DFT results

With HSE06 on r2SCAN+rVV10 geometries, we obtain for ZB ZnS containing 25% cadmium (cation basis) (relaxed lattice parameters and positions (zero stress), one Zn36Cd12S48 SQS, no configurational averaging) (remark: not checked against measurements) a highest filled level relative to the wurtzite phase's (aligned at the anions) of -0.01 eV and a lowest empty level relative to the wurtzite phase's (aligned at the anions) of -0.08 eV.
With HSE06 on r2SCAN+rVV10 geometries, we obtain for Zn0.67Mg0.33O with 2.08% cation-site Zr doping compensated by 2.08% cation-site vacancies in the layered-hexagonal (h-BN-type) phase, layers held planar (relaxed lattice parameters and positions (zero stress), one Zn30Mg16ZrO48 SQS, no configurational averaging) (remark: not checked against measurements) a highest filled level relative to the wurtzite phase's (aligned at the anions) of -0.05 eV and a lowest empty level relative to the wurtzite phase's (aligned at the anions) of 0.09 eV.